First-principles data

Q: What does MACE-MPA-0 (machine-learned potential) give for LaBiAl2O6 [#125]?
A: The highest zone-centre vibration of the computed cell is 711.2 cm⁻¹ and the energy relative to the I-42m order is 1.106 meV/atom.

Q: What does PBE give for MgZn3O4 [I-42m]?
A: The lattice constant a is 4.621 Å, the lattice constant c is 9.239 Å, the density is 4.789 g/cm³, the mean distance to the nearest neighbour is 1.992 Å, the shortest distance from Zn to its first shell of neighbours is 2.006 Å and the longest distance from Zn to its first shell of neighbours is 2.007 Å.

Task: estimate the PBE+D3 result for GaAl2PAs2 [#119] (P = 2 GPa).
Answer: hole mass (harmonic mean over directions) 0.228 m_e

Task: estimate the SCAN result for TaWCSi [C2/m].
Answer: volume 12.8 Å³/atom